First-principles data

At the r²SCAN+rVV10 level, Cs3NpS8Tm3 in #166 shows a volume of 29.5 Å³ per atom. At the r²SCAN level, Cu2SiY in #63 shows a volume of 16.2 Å³ per atom. According to r²SCAN, Co4RhIr in F-43m has a volume of 12.0 Å³ per atom. According to r²SCAN, BaIn3La5 in #189 has a volume of 34.2 Å³ per atom. At the r²SCAN+U level, Ba2Ti2O5 in Pmmm shows a volume of 14.4 Å³ per atom. According to r²SCAN, Cu3Ni4V in #139 has a volume of 11.1 Å³ per atom. According to r²SCAN, AsPd5Pt in #123 has a volume of 15.6 Å³ per atom. According to r²SCAN, Sc2CoRu in P4/mmm has a volume of 16.0 Å³ per atom.